Calculated properties

With PET-MAD-S 1.6 (machine-learned potential), we obtain for Ga3AlN4 [P3m1] (-2.4% biaxial strain in the (0001) plane) a total energy per atom referenced to zero strain of 18.39 meV atom⁻¹ and an average in-plane stress (tensile positive) of -11.46 GPa.
Calculations on monoclinic LiAuPbTe2 [P2/c, No. 13] with GGA-PBEsol yield a heat of formation of -0.40 eV per atom.
Calculations on tetragonal KAgSO4 [I-4, No. 82] with GGA-PBEsol yield a heat of formation of -1.41 eV per atom.
Calculations on orthorhombic Mg2SnGeN4 [Pmn21, No. 31] (-0.5% uniaxial strain along [100]) with r²SCAN (remark: without LO-TO splitting) yield a highest phonon wavenumber at q = 0 (without LO–TO splitting) of 732 cm^-1.